Simulation summary

SnGeS4 (P2/m), sheet, 1 layer by PET-OMat-S+D3(BJ) (machine-learned potential) => ΔH_f -0.36 eV/atom